First-principles data

* hydrogen interstitial in low-density a-InGaZnO4 with a density of 4.75 g cm⁻³, 168-atom model no. 3: HISS + transition-state theory with r2SCAN prefactors (remark: a learned potential made the glass; the activation energy is too high, to judge by measurements) Arrhenius E_a of defect diffusivity D, charge +1, 100–400 °C 1.75 eV, base-10 logarithm of the diffusivity prefactor D_0 in cm²/s in the +1 charge state, 100–400 °C -1.9